DFT results

At the r²SCAN + T-matrix and Boltzmann transport level, an interstitial Zn atom (Znᵢ) in zinc blende GaAs (q = +1, 1 unpaired spin, defect density 1e20 cm⁻³, without phonon-carrier scattering) (remark: this method missed its lab check on dopants that give free carriers; the defect's scattering is probably a little low; leaves out scattering by the defect's spin or reorientation) shows a κL reduction at 300 K of 41 % and a thermal resistivity increment ΔW (300 K) of 16 m K/kW.
At the PBEsol (partly with r²SCAN force constants) + T-matrix and Boltzmann transport level, an Ag-for-Ga substitution (Ag_Ga) in rhombohedral zinc indium gallium oxide (ZnInGaO₄) (R3m) (ordered supercell, charge state 0, 1E+20 defects/cc, isotropic average) (remark: the same calculation in r2SCAN missed its lab check; the real, disordered material conducts heat much less well; probably a little high, from the phonon mesh) shows a κL reduction at 300 K of 19 % and a thermal resistivity increment ΔW (300 K) of 10 m K/kW.
At the r²SCAN + T-matrix and Boltzmann transport level, an interstitial C atom (Cᵢ) in monoclinic HfO₂ (neutral defects, 1 × 10²⁰ cm⁻³, directionally averaged) (remark: this method missed its lab check; the host's anharmonic force constants fit less well than usual; its structure depends on the supercell's size) shows a κL reduction at 300 K of 13 % and a thermal resistivity increment ΔW (300 K) of 11 m K/kW.
According to r²SCAN + T-matrix and Boltzmann transport, Ni on Al's site in zinc-blende AlAs (F-43m) (neutral, 3 unpaired electrons, 1e20 defects/cm³) (remark: this method missed its lab check; leaves out scattering by the defect's spin or reorientation) has a κL reduction at 300 K of 43 % and a thermal resistivity increment ΔW (300 K) of 7.5 m K/kW.
According to r²SCAN + T-matrix and Boltzmann transport, interstitial As in wurtzite ZnO (P63mc) (charge +3, no free-carrier scattering, 1e20 defects/cm³, averaged over directions) (remark: this method missed its lab check on dopants that give free carriers; the defect's scattering is probably a little low; its structure depends on the supercell's size) has a κL reduction at 300 K of 57 % and a thermal resistivity increment ΔW (300 K) of 28 m K/kW.
At the PBEsol (partly with r²SCAN force constants) + T-matrix and Boltzmann transport level, a Mn-for-Ga substitution (Mn_Ga) in GaSb-I (q = -1, S = 5/2, without phonon–carrier scattering, n_def = 1×10²⁰ cm⁻³) (remark: the same calculation in r2SCAN missed its lab check on dopants that give free carriers; the defect's scattering is probably a little low; leaves out scattering by the defect's spin or reorientation; the host's gap nearly or wholly closes in this functional) shows a κL reduction at 300 K of 43 % and a thermal resistivity increment ΔW (300 K) of 25 m K/kW.
According to HSE06 (partly with r²SCAN force constants) + T-matrix and Boltzmann transport, a K-for-Si substitution (K_Si) in 4H-SiC (P6₃mc) (1×10²⁰ defects per cm³ on Si k sites of the 4H polytype, +1 charge state, 2 unpaired electrons each, excluding scattering by free carriers, orientationally averaged) (remark: the same calculation in r2SCAN missed its lab check on dopants that give free carriers; the defect's scattering is probably a little low; leaves out scattering by the defect's spin or reorientation; from a small supercell, whose images affect the defect strongly) has a κL reduction at 300 K of 64 % and a thermal resistivity increment ΔW (300 K) of 3.8 m K/kW.
At the HSE06 (partly with r²SCAN force constants) + T-matrix and Boltzmann transport level, a W-for-Ge substitution (W_Ge) in zinc blende GeSi (ordered model, q = -2, n_def = 1×10²⁰ cm⁻³, without phonon-carrier scattering) (remark: the same calculation in r2SCAN missed its lab check on dopants that give free carriers; from a small supercell, whose images affect the defect strongly; the real, disordered material conducts heat much less well) shows a κL reduction at 300 K of 67 % and a thermal resistivity increment ΔW (300 K) of 15 m K/kW.
At the HSE06 (partly with r²SCAN force constants) + T-matrix and Boltzmann transport level, an Ir-for-In substitution (Ir_In) in bixbyite In₂O₃ (Ia3̄) (S₆-symmetric In site, q = +1, 1 unpaired electron(s), no free-carrier scattering, 1×10²⁰ cm⁻³) (remark: the same calculation in r2SCAN missed its lab check on dopants that give free carriers; the defect's scattering is probably a little low; leaves out scattering by the defect's spin or reorientation) shows a κL reduction at 300 K of 4.9 % and a thermal resistivity increment ΔW (300 K) of 4.1 m K/kW.
At the PBEsol (partly with r²SCAN force constants) + T-matrix and Boltzmann transport level, a substitutional Re dopant (Re_C) in diamond (C) (q = +1, S = 2/2, without phonon–carrier scattering, n_def = 1×10²⁰ cm⁻³) (remark: the same calculation in r2SCAN missed its lab check on dopants that give free carriers; leaves out scattering by the defect's spin or reorientation; from a small supercell, whose images affect the defect strongly) shows a κL reduction at 300 K of 83 % and a thermal resistivity increment ΔW (300 K) of 2.1 m K/kW.
According to r²SCAN + T-matrix and Boltzmann transport, an interstitial C atom (Cᵢ) in zinc blende BP (F4̄3m) (neutral, defect concentration 1 × 10²⁰ cm⁻³) (remark: this method missed its lab check) has a κL reduction at 300 K of 71 % and a thermal resistivity increment ΔW (300 K) of 5.2 m K/kW.
At the r²SCAN + T-matrix and Boltzmann transport level, K on Si's site in beta-Si3N4 (P63/m) (charge -3, K relaxed off the site, like an interstitial beside a vacancy, no free-carrier scattering, 1e20 defects/cm³, averaged over directions) (remark: this method missed its lab check on dopants that give free carriers; the defect's scattering is probably a little low; this method makes the pure crystal's conductivity far too high; a defect's relative effect may be much too large; rough, as a distortion around the defect is nearly unstable) shows a κL reduction at 300 K of 62 %.
According to PBEsol (partly with r²SCAN force constants) + T-matrix and Boltzmann transport, interstitial Mg in wurtzite AlN (P63mc) (neutral, 1e20 defects/cm³, averaged over directions) (remark: the same calculation in r2SCAN missed its lab check) has a κL reduction at 300 K of 67 % and a thermal resistivity increment ΔW (300 K) of 6.5 m K/kW.
At the PBEsol (partly with r²SCAN force constants) + T-matrix and Boltzmann transport level, a vacancy on Zn's site in ZnTe (F-43m) (charge -2, no free-carrier scattering, 1e20 defects/cm³) (remark: the same calculation in r2SCAN missed its lab check on dopants that give free carriers; the defect's scattering is probably a little low; a lower structure may have been missed; this charge state may not be the stable one) shows a κL reduction at 300 K of 53 % and a thermal resistivity increment ΔW (300 K) of 53 m K/kW.
At the PBEsol (partly with r²SCAN force constants) + T-matrix and Boltzmann transport level, a Rh-for-Ga substitution (Rh_Ga) in β-Ga₂O₃ (C2/m) (1 × 10²⁰ charge-neutral defects per cm³ on octahedral gallium sites, mean over crystal directions) (remark: the same calculation in r2SCAN missed its lab check; probably a little high, from the phonon mesh) shows a κL reduction at 300 K of 3.7 % and a thermal resistivity increment ΔW (300 K) of 2.3 m K/kW.
At the r²SCAN + T-matrix and Boltzmann transport level, a Ru-for-Ga substitution (Ru_Ga) in 3C-GaP (defect charge +1, concentration 1e20 cm⁻³, carrier-phonon scattering not included) (remark: this method missed its lab check on dopants that give free carriers; the defect's scattering is probably a little low) shows a κL reduction at 300 K of 22 % and a thermal resistivity increment ΔW (300 K) of 2.8 m K/kW.
At the PBEsol (partly with r²SCAN force constants) + T-matrix and Boltzmann transport level, a Ni-for-In substitution (Ni_In) in ZB InAs (charge state 0, 3 unpaired spins, defect concentration 1e20 cm⁻³) (remark: the same calculation in r2SCAN missed its lab check; leaves out scattering by the defect's spin or reorientation; the change in the bonds probably reaches beyond the atoms calculated; from a small supercell, whose images affect the defect strongly; the host's gap nearly or wholly closes in this functional; sensitive to a small gap between the defect's levels) shows a κL reduction at 300 K of 34 % and a thermal resistivity increment ΔW (300 K) of 25 m K/kW.
According to PBEsol (partly with r²SCAN force constants) + T-matrix and Boltzmann transport, an interstitial Fe atom (Feᵢ) in cassiterite (SnO₂) (orientation-averaged, defect charge +2, spin moment 4 μB, concentration 1·10²⁰ cm⁻³, neglecting scattering by free electrons and holes) (remark: the same calculation in r2SCAN missed its lab check on dopants that give free carriers; the defect's scattering is probably a little low; leaves out scattering by the defect's spin or reorientation) has a κL reduction at 300 K of 35 % and a thermal resistivity increment ΔW (300 K) of 14 m K/kW.
According to PBEsol (partly with r²SCAN force constants) + T-matrix and Boltzmann transport, a C-for-Al substitution (C_Al) in α-Al₂O₃ (R3̄c) (defects of charge -1 at 1×10²⁰ cm⁻³, no scattering by free electrons or holes, mean over crystal directions) (remark: the same calculation in r2SCAN missed its lab check on dopants that give free carriers; the defect's scattering is probably a little low) has a κL reduction at 300 K of 23 % and a thermal resistivity increment ΔW (300 K) of 8.4 m K/kW.